Computed values

Compound  Theory  Adatom–Ru bond length (shortest) at the lowest-barrier diffusion transition state [angstrom]  Vertical distance above the clean surface's outermost atom at the saddle of the minimum-barrier hop [angstrom]  Bader charge at the saddle point of the lowest-barrier hop [e]  Adatom spin moment magnitude (Hirshfeld) at the lowest-barrier hopping saddle point [μB]
B/Ru(10-10) (single adatom)  PBEsol  1.95  0.98  0.06  0.00